DFT results

r2SCAN+rVV10 predicts that the reaction Zn* + Hhfac(g) → Zn(hfac)* + H* (on O) at a top Zn atom (originally bonded to 3 O) on unmodified (10-10) surface of B4-type (wurtzite) ZnO (periodic surface cell, 1.34 nm² in area) (remark: not checked against measurements) has a reaction energy of the ligand's uptake of -2.63 eV.